{"formula": "amorphous Si-Al-Ti-Zr-O (cation ratio Si:Al:Ti:Zr = 65:18:11:6)", "xc": "r2SCAN+rVV10", "remark": "a learned potential made the glass; this method failed its lab check; its conductivities tend to be low", "Allen-Feldman thermal conductivity (100 K) [W/(m K)]": 0.442, "Allen-Feldman thermal conductivity (150 K) [W/(m K)]": 0.608, "Allen-Feldman thermal conductivity (200 K) [W/(m K)]": 0.723, "Allen-Feldman thermal conductivity (250 K) [W/(m K)]": 0.805, "Allen-Feldman thermal conductivity (400 K) [W/(m K)]": 0.954, "Allen-Feldman thermal conductivity (500 K) [W/(m K)]": 1.01}
{"formula": "amorphous Hf67Ti25Ta8 oxide", "xc": "r2SCAN+rVV10", "remark": "a learned potential made the glass; this method failed its lab check; its conductivities tend to be low", "Allen-Feldman thermal conductivity (100 K) [W/(m K)]": 0.404, "Allen-Feldman thermal conductivity (150 K) [W/(m K)]": 0.568, "Allen-Feldman thermal conductivity (200 K) [W/(m K)]": 0.695, "Allen-Feldman thermal conductivity (250 K) [W/(m K)]": 0.790, "Allen-Feldman thermal conductivity (400 K) [W/(m K)]": 0.947, "Allen-Feldman thermal conductivity (500 K) [W/(m K)]": 0.997}
{"formula": "amorphous In11Se89", "xc": "r2SCAN+rVV10", "remark": "a learned potential made the glass; this method failed its lab check; its conductivities tend to be low", "Allen-Feldman thermal conductivity (100 K) [W/(m K)]": 0.130, "Allen-Feldman thermal conductivity (150 K) [W/(m K)]": 0.136, "Allen-Feldman thermal conductivity (200 K) [W/(m K)]": 0.138, "Allen-Feldman thermal conductivity (250 K) [W/(m K)]": 0.140, "Allen-Feldman thermal conductivity (400 K) [W/(m K)]": 0.141, "Allen-Feldman thermal conductivity (500 K) [W/(m K)]": 0.141}
{"formula": "amorphous Si-Ti-Al-Zr-O (cation ratio Si:Ti:Al:Zr = 61:25:8:6)", "xc": "r2SCAN+rVV10", "remark": "a learned potential made the glass; this method failed its lab check; its conductivities tend to be low", "Allen-Feldman thermal conductivity (100 K) [W/(m K)]": 0.450, "Allen-Feldman thermal conductivity (150 K) [W/(m K)]": 0.619, "Allen-Feldman thermal conductivity (200 K) [W/(m K)]": 0.736, "Allen-Feldman thermal conductivity (250 K) [W/(m K)]": 0.820, "Allen-Feldman thermal conductivity (400 K) [W/(m K)]": 0.972, "Allen-Feldman thermal conductivity (500 K) [W/(m K)]": 1.03}
{"formula": "amorphous Sb-Te (46 at.% Te, balance Sb)", "xc": "r2SCAN+rVV10", "remark": "a learned potential made the glass; this method failed its lab check; its conductivities tend to be low", "Allen-Feldman thermal conductivity (100 K) [W/(m K)]": 0.160, "Allen-Feldman thermal conductivity (150 K) [W/(m K)]": 0.167, "Allen-Feldman thermal conductivity (200 K) [W/(m K)]": 0.169, "Allen-Feldman thermal conductivity (250 K) [W/(m K)]": 0.170, "Allen-Feldman thermal conductivity (400 K) [W/(m K)]": 0.172, "Allen-Feldman thermal conductivity (500 K) [W/(m K)]": 0.172}
{"formula": "amorphous Si52La25Zr23 oxide", "xc": "r2SCAN+rVV10", "remark": "a learned potential made the glass; this method failed its lab check; its conductivities tend to be low", "Allen-Feldman thermal conductivity (100 K) [W/(m K)]": 0.359, "Allen-Feldman thermal conductivity (150 K) [W/(m K)]": 0.482, "Allen-Feldman thermal conductivity (200 K) [W/(m K)]": 0.567, "Allen-Feldman thermal conductivity (250 K) [W/(m K)]": 0.628, "Allen-Feldman thermal conductivity (400 K) [W/(m K)]": 0.733, "Allen-Feldman thermal conductivity (500 K) [W/(m K)]": 0.770}
{"formula": "amorphous Zr36Hf26Nb23Y15 oxide", "xc": "r2SCAN+rVV10", "remark": "a learned potential made the glass; this method failed its lab check; its conductivities tend to be low", "Allen-Feldman thermal conductivity (100 K) [W/(m K)]": 0.445, "Allen-Feldman thermal conductivity (150 K) [W/(m K)]": 0.631, "Allen-Feldman thermal conductivity (200 K) [W/(m K)]": 0.767, "Allen-Feldman thermal conductivity (250 K) [W/(m K)]": 0.863, "Allen-Feldman thermal conductivity (400 K) [W/(m K)]": 1.02, "Allen-Feldman thermal conductivity (500 K) [W/(m K)]": 1.06}
{"formula": "amorphous Sb-Te-Ge (40 at.% Te and 12 at.% Ge, balance Sb)", "xc": "r2SCAN+rVV10", "remark": "a learned potential made the glass; this method failed its lab check; its conductivities tend to be low", "Allen-Feldman thermal conductivity (600 K) [W/(m K)]": 0.152}
{"formula": "amorphous Zn-Ga-O (cation ratio Zn:Ga = 76:24)", "xc": "r2SCAN+rVV10", "remark": "a learned potential made the glass; this method failed its lab check; its conductivities tend to be low", "Allen-Feldman thermal conductivity (100 K) [W/(m K)]": 0.474, "Allen-Feldman thermal conductivity (150 K) [W/(m K)]": 0.599, "Allen-Feldman thermal conductivity (200 K) [W/(m K)]": 0.680, "Allen-Feldman thermal conductivity (250 K) [W/(m K)]": 0.735, "Allen-Feldman thermal conductivity (400 K) [W/(m K)]": 0.818, "Allen-Feldman thermal conductivity (500 K) [W/(m K)]": 0.842}
{"formula": "amorphous Si0.577N0.423:H (48 at.% H, ρ = 2.353 g/cm³)", "xc": "r2SCAN+rVV10", "remark": "a learned potential made the glass; the glass is under strong stress; this method failed its lab check; its conductivities tend to be low", "Allen-Feldman thermal conductivity (600 K) [W/(m K)]": 1.16}
{"formula": "amorphous Ge-Se-Te (44 at.% Se and 12 at.% Te, balance Ge)", "xc": "r2SCAN+rVV10", "remark": "a learned potential made the glass; this method failed its lab check; its conductivities tend to be low", "Allen-Feldman thermal conductivity (600 K) [W/(m K)]": 0.176}
{"formula": "amorphous Zr-Pb-Ti-O (cation ratio Zr:Pb:Ti = 50:25:25)", "xc": "r2SCAN+rVV10", "remark": "a learned potential made the glass; this method failed its lab check; its conductivities tend to be low", "Allen-Feldman thermal conductivity (600 K) [W/(m K)]": 0.896}
{"formula": "amorphous Te-Ge (11 at.% Ge, balance Te)", "xc": "r2SCAN+rVV10", "remark": "a learned potential made the glass; this method failed its lab check; its conductivities tend to be low", "Allen-Feldman thermal conductivity (600 K) [W/(m K)]": 0.138}
{"formula": "amorphous Zn-In-Si-Mg-O (cation ratio Zn:In:Si:Mg = 46:26:15:13)", "xc": "r2SCAN+rVV10", "remark": "a learned potential made the glass; this method failed its lab check; its conductivities tend to be low", "Allen-Feldman thermal conductivity (600 K) [W/(m K)]": 0.839}
{"formula": "amorphous Si64N26C10 at 2.445 g/cm³", "xc": "r2SCAN+rVV10", "remark": "a learned potential made the glass; this method failed its lab check; its conductivities tend to be low", "Allen-Feldman thermal conductivity (100 K) [W/(m K)]": 0.427, "Allen-Feldman thermal conductivity (150 K) [W/(m K)]": 0.619, "Allen-Feldman thermal conductivity (200 K) [W/(m K)]": 0.744, "Allen-Feldman thermal conductivity (250 K) [W/(m K)]": 0.825, "Allen-Feldman thermal conductivity (400 K) [W/(m K)]": 0.945, "Allen-Feldman thermal conductivity (500 K) [W/(m K)]": 0.980}
{"formula": "amorphous Se-Sb-Ag (35 at.% Sb and 7 at.% Ag, balance Se)", "xc": "r2SCAN+rVV10", "remark": "a learned potential made the glass; this method failed its lab check; its conductivities tend to be low", "Allen-Feldman thermal conductivity (600 K) [W/(m K)]": 0.187}
{"formula": "amorphous Si0.458C0.153N0.389:H (28 at.% H, ρ = 2.725 g/cm³)", "xc": "r2SCAN+rVV10", "remark": "a learned potential made the glass; this method failed its lab check; its conductivities tend to be low", "Allen-Feldman thermal conductivity (100 K) [W/(m K)]": 0.436, "Allen-Feldman thermal conductivity (150 K) [W/(m K)]": 0.686, "Allen-Feldman thermal conductivity (200 K) [W/(m K)]": 0.876, "Allen-Feldman thermal conductivity (250 K) [W/(m K)]": 1.02, "Allen-Feldman thermal conductivity (400 K) [W/(m K)]": 1.28, "Allen-Feldman thermal conductivity (500 K) [W/(m K)]": 1.37}
{"formula": "amorphous Si47Al29Li17Ba7 oxide", "xc": "r2SCAN+rVV10", "remark": "a learned potential made the glass; this method failed its lab check; its conductivities tend to be low", "Allen-Feldman thermal conductivity (100 K) [W/(m K)]": 0.435, "Allen-Feldman thermal conductivity (150 K) [W/(m K)]": 0.626, "Allen-Feldman thermal conductivity (200 K) [W/(m K)]": 0.761, "Allen-Feldman thermal conductivity (250 K) [W/(m K)]": 0.858, "Allen-Feldman thermal conductivity (400 K) [W/(m K)]": 1.03, "Allen-Feldman thermal conductivity (500 K) [W/(m K)]": 1.08}
{"formula": "amorphous Si-P-O (cation ratio Si:P = 94:6)", "xc": "r2SCAN+rVV10", "remark": "a learned potential made the glass; this method failed its lab check; its conductivities tend to be low", "Allen-Feldman thermal conductivity (100 K) [W/(m K)]": 0.442, "Allen-Feldman thermal conductivity (150 K) [W/(m K)]": 0.617, "Allen-Feldman thermal conductivity (200 K) [W/(m K)]": 0.739, "Allen-Feldman thermal conductivity (250 K) [W/(m K)]": 0.829, "Allen-Feldman thermal conductivity (400 K) [W/(m K)]": 0.990, "Allen-Feldman thermal conductivity (500 K) [W/(m K)]": 1.05}
{"formula": "amorphous Ge-Se-Te (39 at.% Se and 16 at.% Te, balance Ge)", "xc": "r2SCAN+rVV10", "remark": "a learned potential made the glass; this method failed its lab check; its conductivities tend to be low", "Allen-Feldman thermal conductivity (600 K) [W/(m K)]": 0.175}
{"formula": "amorphous Ta-La-O (cation ratio Ta:La = 76:24)", "xc": "r2SCAN+rVV10", "remark": "a learned potential made the glass; this method failed its lab check; its conductivities tend to be low", "Allen-Feldman thermal conductivity (100 K) [W/(m K)]": 0.362, "Allen-Feldman thermal conductivity (150 K) [W/(m K)]": 0.480, "Allen-Feldman thermal conductivity (200 K) [W/(m K)]": 0.566, "Allen-Feldman thermal conductivity (250 K) [W/(m K)]": 0.628, "Allen-Feldman thermal conductivity (400 K) [W/(m K)]": 0.734, "Allen-Feldman thermal conductivity (500 K) [W/(m K)]": 0.768}
{"formula": "amorphous Se-Sb-Ge (23 at.% Sb and 10 at.% Ge, balance Se)", "xc": "r2SCAN+rVV10", "remark": "a learned potential made the glass; this method failed its lab check; its conductivities tend to be low", "Allen-Feldman thermal conductivity (600 K) [W/(m K)]": 0.151}
{"formula": "amorphous Hf-La-Al-O (cation ratio Hf:La:Al = 52:37:11)", "xc": "r2SCAN+rVV10", "remark": "a learned potential made the glass; this method failed its lab check; its conductivities tend to be low", "Allen-Feldman thermal conductivity (600 K) [W/(m K)]": 0.877}
{"formula": "amorphous Ga-Ge-W-O (cation ratio Ga:Ge:W = 51:29:20)", "xc": "r2SCAN+rVV10", "remark": "a learned potential made the glass; the cells have voids; this method failed its lab check; its conductivities tend to be low", "Allen-Feldman thermal conductivity (100 K) [W/(m K)]": 0.344, "Allen-Feldman thermal conductivity (150 K) [W/(m K)]": 0.437, "Allen-Feldman thermal conductivity (200 K) [W/(m K)]": 0.496, "Allen-Feldman thermal conductivity (250 K) [W/(m K)]": 0.537, "Allen-Feldman thermal conductivity (400 K) [W/(m K)]": 0.606, "Allen-Feldman thermal conductivity (500 K) [W/(m K)]": 0.630}